Computed values

We ran r2SCAN+rVV10 on Cl₆HOsTl [Cm, No. 8] and found that its EFG asymmetry parameter η at the Tl site is 0.40, its principal EFG component V_zz at the Os site is 29.0 ×10²¹ V/m², its EFG asymmetry parameter η at the Os site is 0.75, its Os quadrupolar coupling magnitude is 602 MHz and its position of the highest-frequency peak in the osmium NQR spectrum is 328 MHz.
We ran r²SCAN on AuNbTa₂ [Cmmm, No. 65] and found that its EFG asymmetry parameter η at the Ta site is 0.05.
When TaRhAu2 [Pmma] is calculated with r²SCAN, the EFG asymmetry parameter η at the Ta site is 0.79.
We ran r²SCAN on Ir2In2B [Immm] and found that its EFG asymmetry parameter η at the B site is 0.15.
When HfNbPt4 [C2/m] is calculated with r²SCAN, the EFG asymmetry parameter η at the Hf site is 0.09.
When AgHgTe₂Tl [C2/m, No. 12] is calculated with r2SCAN+rVV10, the EFG asymmetry parameter η at the Tl site is 0.82, the principal EFG component V_zz at the Hg site is 51.0 ×10²¹ V/m² and the EFG asymmetry parameter η at the Hg site is 0.16.
We ran r2SCAN+U+rVV10 on Na2MnAuBr6 [P1] and found that its EFG asymmetry parameter η at the Mn site is 0.21, its principal EFG component V_zz at the Au site is -29.9 ×10²¹ V/m² and its EFG asymmetry parameter η at the Au site is 0.26.
When FePt₅Rh₂ [Fmmm, No. 69] is calculated with r²SCAN, the EFG asymmetry parameter η at the Rh site is 0.22.
We ran r²SCAN on AuGaSrZn₂ [Imm2, No. 44] and found that its EFG asymmetry parameter η at the Sr site is 0.06, its principal EFG component V_zz at the Au site is 9.38 ×10²¹ V/m² and its EFG asymmetry parameter η at the Au site is 0.93.
When Ba₂GaPt₄Zn₃ [P4̄m2, No. 115] is calculated with r²SCAN, the EFG asymmetry parameter η at the Ga site is 0.00.
When Ag₂HgS₂Se₂Sn [Fmm2, No. 42] is calculated with r2SCAN+rVV10, the EFG asymmetry parameter η at the Ag site is 0.21, the principal EFG component V_zz at the Hg site is 8.03 ×10²¹ V/m², the EFG asymmetry parameter η at the Hg site is 0.13, the Hg quadrupolar coupling magnitude is 75.1 MHz and the position of the highest-frequency peak in the mercury NQR spectrum is 37.7 MHz.
When Ba₈InPdPt₂ [P2/m, No. 10] is calculated with r²SCAN, the EFG asymmetry parameter η at the Pd site is 0.04, the principal EFG component V_zz at the Pt site is -8.67 ×10²¹ V/m² and the EFG asymmetry parameter η at the Pt site is 0.07.
When NiPt₂Rh [Cmmm, No. 65] is calculated with r²SCAN, the EFG asymmetry parameter η at the Rh site is 0.03.
When Ag₂AuBi [Cmcm, No. 63] is calculated with r²SCAN, the EFG asymmetry parameter η at the Bi site is 0.20.
When AgAu₄Ba₂In₃ [P4̄m2, No. 115] is calculated with r²SCAN, the EFG asymmetry parameter η at the Ba site is 0.17.
We ran r²SCAN on Ba4Pt3Ge [Pmm2] and found that its EFG asymmetry parameter η at the Ge site is 0.73.
When Pd₂PtSr [R3̄m, No. 166] is calculated with r²SCAN, the EFG asymmetry parameter η at the Pd site is 0.11.
When Ir₂NiRh [Pmm2, No. 25] is calculated with r²SCAN, the EFG asymmetry parameter η at the Rh site is 0.66.
We ran r²SCAN on Au₄Hf₃Si₂ [P6̄2m, No. 189] and found that its EFG asymmetry parameter η at the Hf site is 0.98 and its principal EFG component V_zz at the Si site is -1.47 ×10²¹ V/m².
When FeIr₄La₂P₃ [P4̄m2, No. 115] is calculated with r²SCAN, the EFG asymmetry parameter η at the La site is 0.23.
We ran r²SCAN on AgFe₂Pt₈ [C2/m, No. 12] and found that its EFG asymmetry parameter η at the Ag site is 0.18.
We ran r²SCAN on NbPtZn [Immm, No. 71] and found that its EFG asymmetry parameter η at the Nb site is 0.68, its principal EFG component V_zz at the Pt site is 17.7 ×10²¹ V/m² and its EFG asymmetry parameter η at the Pt site is 0.63.
We ran r²SCAN on GdO₆OsSr₂ [P2₁/c, No. 14] and found that its EFG asymmetry parameter η at the Gd site is 0.12.
We ran r²SCAN on Au₆InTi₂ [C2/m, No. 12] and found that its EFG asymmetry parameter η at the In site is 0.03.